Calculated properties

amorphous In-Zn oxide (In:Zn = 1:3), O atom (bonded to 2 In and 1 Zn; 3.50 Å from the defect) at an O vacancy (charge +2; the missing O was bonded to 3 In and 1 Zn; nearest metals In at 2.0 Å, Zn at 2.3 Å, In at 2.4 Å, In at 2.7 Å and In at 3.5 Å) | r²SCAN (remark: such values missed their lab check; a learned potential made the glass; includes a lasting rearrangement of the glass) | C_Q (e²qQ/h) of ¹⁷O 4.52 MHz | EFG asymmetry parameter η 0.18
amorphous In-Ga oxide (In:Ga = 1:5), O atom (bonded to 3 Ga at 1.81 to 1.98 Å), defect-free, quenched sample 7 | HSE06 on r2SCAN geometries (remark: such values missed their lab check; a learned potential made the glass) | C_Q (e²qQ/h) of ¹⁷O 6.11 MHz
In-Ga-O in the amorphous phase (In:Ga at. ratio 3:1), O atom (bonded to 4 In at 2.15 to 2.29 Å), melt-quench model no. 6, without defects | HSE06 on r2SCAN geometries (remark: such values missed their lab check; a learned potential made the glass) | C_Q (e²qQ/h) of ¹⁷O 2.61 MHz
amorphous oxide with a metal composition of In:Ga:Zn = 2:3:1, O atom (bonded to 1 Ga and 2 Zn; 2.67 Å from the defect) at an O vacancy holding one H (charge +1; as H on metal; the missing O was bonded to 2 In and 1 Ga; nearest metals Ga at 1.9 Å, In at 1.9 Å, In at 2.5 Å, Ga at 2.9 Å and Zn at 3.0 Å) | HSE06 on r2SCAN geometries (remark: such values missed their lab check; a learned potential made the glass) | C_Q (e²qQ/h) of ¹⁷O 5.96 MHz